Simulation summary

NiTa2O6 (space group Cmmm, orthorhombic)
functional: v2-sregTM
remark: not the ground state
net spin moment: 0.2 μ_B/atom

CoTaMo4 (space group Cmmm, orthorhombic)
functional: AM05
net spin moment: 0.3 μ_B/atom

MnPtNi2 (space group P4/mmm, tetragonal)
functional: HSE
remark: doubtful
net spin moment: 1.4 μ_B/atom

CaCrRh2 (space group P4/mmm, tetragonal)
functional: r²SCAN
net spin moment: 0.7 μ_B/atom

TaV2C2 (space group P6_3/mmc, hexagonal), constrained to the TaTi2C2 lattice
functional: GGA-PBEsol
net spin moment: 0.1 μ_B/atom

VTeS (space group P2/m), spins alternating (010) planes
functional: r²SCAN
net spin moment: 0.0 μ_B/atom

half-Heusler TbNiBi
functional: HISS
net spin moment: 2.0 μ_B/atom

Mn2Fe2Ge2N (space group C2/m, monoclinic)
functional: GGA-PBEsol
net spin moment: 0.6 μ_B/atom